Calculated properties

formula & case & functional & remark & result \\
\hline
amorphous Ta2O5 with 4.7 OH/nm² & reaction [C6H6N]* + Ru(tmm)(CO)3 → [C6H6N]Ru(tmm)(CO)2* + CO (Ru(tmm)(CO)3 = tricarbonyl(trimethylenemethane)ruthenium) at a full inhibitor layer of aniline (bound by aniline + OH* → C6H6N* + H2O; 3.9 per nm²), less one molecule per cell,, surface cell area 1.27 nm² & rev-vdW-DF2//r²SCAN+rVV10 & not checked against measurements; one patch of a glass that a learned potential made; the slab has a lower form & energy change of reaction from isolated reactants to adsorbed products 1.61 eV; reaction energy including product desorption, relative to the separated reactants 1.72 eV \\
the reaction TiCl2* + H* → TiCl* + HCl* on Si-terminated TiSi(210) (axes b < c < a) & - & rev-vdW-DF2 & this method puts whole depositions too far uphill & reaction energy E_rxn, non-interacting separate adsorbates 2.37 eV \\
RhO(CH2CHCH2)(ads) → RhO(ads) + CH2CHCH2(ads) on Rh(211) & - & optB88-vdW//rev-vdW-DF2 & this method puts whole depositions too far uphill & reaction energy E_rxn, non-interacting separate adsorbates -0.51 eV \\
Al(C2H5)Br(ads) → AlBr(ads) + C2H5(ads) on Al3Ta(110) with Al termination & - & RPBE//rev-vdW-DF2 & this method puts whole depositions too far uphill; the surface itself rearranges & reaction energy E_rxn, non-interacting separate adsorbates 0.59 eV \\
clean W(110) surface & reaction HfCp(NMe2)3 → C11H22HfN3* + H* (by C-H scission; HfCp(NMe2)3 = (cyclopentadienyl)tris(dimethylamido)hafnium) at a full inhibitor layer of ethanethiol (bound by EtSH → C2H5S* + ½ H2; 6.1 per nm²), less one molecule per cell,, surface cell area 1.48 nm² & r²SCAN+rVV10 & not checked against measurements; a product has no bond to the surface, and might desorb & energy change of reaction from isolated reactants to adsorbed products -0.10 eV \\
reaction Ti(N(CH3)2)Cp(NH)* → TiCp(NH)* + N(CH3)2* on N/Ti-terminated TiN(100) & - & r²SCAN+rVV10//rev-vdW-DF2 & this method puts whole depositions too far uphill & reaction energy E_rxn, non-interacting separate adsorbates 1.20 eV \\
reaction Ru(Me-amd)2* → Ru(CH3NC(CH3)NCH2)(Me-amd)* + H* on Ru(10-11) & Me-amd: N,N'-dimethylacetamidinate & RPBE//rev-vdW-DF2 & this method puts whole depositions too far uphill & reaction energy E_rxn, non-interacting separate adsorbates -0.21 eV \\
CNH2* dissociation into NH2* and C* on Mo(110) & - & rev-vdW-DF2 & not checked against measurements & reaction energy E_rxn, non-interacting separate adsorbates -0.80 eV \\
amorphous TiO2 with 4.1 OH/nm² & reaction [C4H11O3P]* + Ru(tmm)(CO)3 → [C4H11O3P]Ru(tmm)(CO)2* + CO (Ru(tmm)(CO)3 = tricarbonyl(trimethylenemethane)ruthenium) at a full inhibitor layer of butylphosphonic acid (bound by BuPO3H2 + OH* → PC4H10O3* + H2O; 3.4 per nm²), surface cell area 1.46 nm² & HSE06-D3(BJ)//r²SCAN+rVV10 & not checked against measurements; one patch of a glass that a learned potential made; the separated products may be too high & reaction energy including product desorption, relative to the separated reactants 0.81 eV \\
elementary step Al(CH3)3I* + * → Al(CH3)3* + I* on Al3Ti(110) with Al termination & - & rev-vdW-DF2 & this method puts whole depositions too far uphill & reaction energy E_rxn, non-interacting separate adsorbates -0.37 eV \\
clean C54-TiSi2(001) surface & reaction Hf(NMe2)4 → C8H23HfN4* + H* (by C-H scission; Hf(NMe2)4 = tetrakis(dimethylamido)hafnium) at a full inhibitor layer of butylphosphonic acid (bound by BuPO3H2 → PC4H10O3* + H*; 3.8 per nm²), surface cell area 1.57 nm² & rev-vdW-DF2//r²SCAN+rVV10 & not checked against measurements; the slab has a lower form & energy change of reaction from isolated reactants to adsorbed products 0.57 eV \\
bond scission step MoNBr* → MoBr* + N* on the Mo/N-terminated (001) facet of β-Mo2N & - & rev-vdW-DF2 & this method puts whole depositions too far uphill & reaction energy E_rxn, non-interacting separate adsorbates 0.46 eV \\
decomposition of chemisorbed or physisorbed CH2CHC to surface-bound CHCHC and H on Al/Sc-terminated Al3Sc(111) & - & rev-vdW-DF2 & not checked against measurements & reaction energy E_rxn, non-interacting separate adsorbates -0.19 eV \\
amorphous Al2O3 with 7.2 OH per nm² & reaction Mo(CO)6 → Mo(CO)5* + CO at a full inhibitor layer of HCOOH (bound by HCOOH + OH* → CHO2* + H2O; 4.5 per nm²), 1.11 nm² cell & rev-vdW-DF2//r²SCAN+rVV10 & not checked against measurements; one patch of a glass that a learned potential made; the slab has a lower form & energy change of reaction from isolated reactants to adsorbed products 1.61 eV; reaction energy including product desorption, relative to the separated reactants 1.77 eV \\
Si(001)-(2×1), bare except at the reaction site & reaction H* + H* → H2(g) (recombinative desorption) at the two atoms of one dimer (Si-H and Ge-H), 2.36 nm² supercell & r²SCAN+rVV10 & not checked against measurements; other bonds change too; the surface rearranged as it relaxed & reaction energy ΔE_r to the isolated products 1.66 eV; energy change of reaction up to the adsorbed products 1.59 eV; energy of desorption of the gaseous product 0.07 eV \\
Al(CH3)2* dissociation into Al(CH3)* and CH3* on the Al/Ir-terminated IrAl(110) surface & - & r²SCAN+rVV10//rev-vdW-DF2 & this method puts whole depositions too far uphill & reaction energy E_rxn, non-interacting separate adsorbates -0.37 eV \\
fluorinated wurtzite ZnO(0001), with 5.6 bridging F per nm² & etch step *ZnF2 + HCl(g) → *ZnF2-Cl + H (on 1 F) (HCl splitting its H-Cl bond), cell area 1.08 nm² & r²SCAN+rVV10 & not checked against measurements; other bonds change too; the polar slab has an unscreened field; the product isn't quite the equation's & energy of reaction (infinitely separated reactants to product) -1.20 eV \\
H atom transfer from adsorbed HCN to the Al-terminated θ-CuAl2(001) surface, leaving CN* & - & rev-vdW-DF2 & not checked against measurements; the surface itself rearranges & reaction energy E_rxn, non-interacting separate adsorbates 0.53 eV \\
Al(CH3CH(CH2)CH3)(acac)* → Al(CH3CH(CH2)CH3)* + acac* on Al/Ni-terminated NiAl(110) & acac: acetylacetonate & optB88-vdW//rev-vdW-DF2 & this method puts whole depositions too far uphill & reaction energy E_rxn, non-interacting separate adsorbates 0.96 eV \\
elementary step CH3OH* + * → CH2OH* + H* on Mo3Si(110) with Si termination & - & optB88-vdW//rev-vdW-DF2 & not checked against measurements & reaction energy E_rxn, non-interacting separate adsorbates 0.43 eV \\
clean Cu(111) surface & reaction HfI4 → HfI3* + I* at a full inhibitor layer of acetylacetone (enol) (bound by Hacac → C5H7O2* + ½ H2; 2.7 per nm²), surface cell area 1.48 nm² & r²SCAN+rVV10 & not checked against measurements; the inhibitors move aside, over an unknown barrier & energy change of reaction from isolated reactants to adsorbed products -3.01 eV \\
otherwise clean AlN(10-10) & reaction H* + H* → H2(g) (recombinative desorption) at two top atoms that surface each other across a trough (Al-H and N-H), 1.23 nm² cell & ωB97M-V//r²SCAN+rVV10 & not checked against measurements & reaction energy ΔE_r to the isolated products 1.41 eV; energy change of reaction up to the adsorbed products 1.15 eV; energy of desorption of the gaseous product 0.26 eV \\
amorphous SiO2 with 4.1 OH/nm² & reaction AsH3 → AsH2* + H* (with the H going to the surface's O, opening one of the surface's Si-O bonds), surface cell area 1.45 nm² & HSE06-D3(BJ)//r²SCAN+rVV10 & not checked against measurements; one patch of a glass that a learned potential made; the slab has a lower form & energy change of reaction from isolated reactants to adsorbed products 0.53 eV \\
dissociation of adsorbed HCOOH into adsorbed COOH and H on Co(0001) & - & rev-vdW-DF2 & not checked against measurements & reaction energy E_rxn, non-interacting separate adsorbates -0.44 eV \\
Si32P4O74 model of phosphosilicate glass with one phosphorus atom per eight silicon atoms & reaction Si-O + HBr → Si-Br + H-O of one molecule with one Si-O bond, one representative site, d(Si–O) = 1.61 Å, ∠Si–O–Si = 158°, attacked Si bound to 4 O, leaving O to 2 Si & r²SCAN+rVV10 & this method missed its lab check on reaction energies; the glass is a bond-switching model & reaction energy ΔE referenced to the isolated molecule and the bare glass, negative if favorable 0.66 eV \\
amorphous Si3N4, surface groups: 4.3 NH2/nm² + 4.3 NH/nm² & reaction N-H* + SnCl4 → N-SnCl3* + HCl, surface cell area 1.16 nm² & HSE06-D3(BJ)//r²SCAN+rVV10 & not checked against measurements; its edge-sharing tetrahedra may be unusually reactive; one patch of a glass that a learned potential made; the slab has a lower form & energy change of reaction from isolated reactants to adsorbed products -0.99 eV; reaction energy including product desorption, relative to the separated reactants -0.55 eV; energy required to desorb the gaseous product 0.44 eV \\
Si(001)-(2×1), bare except at the reaction site & reaction Ga(CH3)2* → GaCH3* + CH3* (decomposition of an adsorbed fragment; the group's CH3 moves to a surface Si atom that is three or more bonds from its site, and its Ga atom bonds to a surface Si atom that is two bonds from its site) at the two atoms of one dimer (Si-Ga(CH3)2 and Si-CH3), 2.36 nm² supercell & rev-vdW-DF2//r²SCAN+rVV10 & not checked against measurements; a state with two lone dangling bonds may have a lower, spin-polarized form & reaction energy (negative = exothermic) -0.94 eV \\
hydrogenated amorphous silicon carbide (a-SiC:H, 42 at.% H, Si40C44H60 cell) & reaction Si-CH3 + H2O → Si-OH + CH4 of one molecule with one Si-CH3 bond, site: one bond selected for low TS energy, length: 1.85 Å, attacked Si neighbours: 4 C, leaving C neighbours: 3 H + 1 Si, angles to the bond at C: 105°, 111°, 116° & PBE0-D3(BJ) on r²SCAN+rVV10 geometries & the same calculation in r2SCAN+rVV10 missed its lab check on reaction energies; the glass is a bond-switching model & reaction energy E_rxn (w.r.t. the isolated molecule and bare glass, by-product outgassed, negative if downhill) -1.19 eV \\
amorphous SiBCN network in which 8% of the atoms are hydrogen (simulation cell Si28B24N54C8H10) & reaction Si-N + H2O → Si-OH + H-N of one molecule with one Si-N bond, at one 1.81 Å bond picked for a low product, with the attacked Si bonded to 4 N, and the leaving N to 2 B and 1 Si at angles of 98° and 110° to the bond & r²SCAN+rVV10 & this method missed its lab check on reaction energies; the glass is a bond-switching model; this glass's gap and easiest reactions may be those of defects; the molecule splits at another bond first & reaction energy ΔE referenced to the isolated molecule and the bare glass, negative if favorable -3.25 eV \\
SiH3N(C(CH3)(NCH(CH3)2))(CH(CH3)2)* → SiH2N(C(CH3)(NCH(CH3)2))(CH(CH3)2)* + H* on Si-terminated CoSi2(111) & - & RPBE//rev-vdW-DF2 & not checked against measurements & reaction energy E_rxn, non-interacting separate adsorbates -1.53 eV \\
hydroxylated monoclinic ZrO2 (-111) surface with a bridging OH density of 4.5 nm⁻² & reaction [C2H5O]* + HfCl4 → Cl* + [C2H5O]HfCl3* at a full inhibitor layer of ethanol (bound by EtOH + OH* → C2H5O* + H2O; 4.5 per nm²), surface cell area 1.33 nm² & r²SCAN+rVV10 & not checked against measurements; other bonds change too; the separated products may be too high & reaction energy including product desorption, relative to the separated reactants -0.27 eV \\
the reaction Ni(dmap)* → Ni(CH3N(CH3)CHCH(CH3)O)* + H* on Ni/Si-terminated NiSi(111) & dmap: 1-dimethylamino-2-propoxide & rev-vdW-DF2 & this method puts whole depositions too far uphill & reaction energy E_rxn, non-interacting separate adsorbates 0.21 eV \\